Simulation summary

At the PET-OMat-S (machine-learned potential) level, Y2Sc3Al2InN8 (space group Pmm2) shows a cell volume per atom of 12 Å³/atom.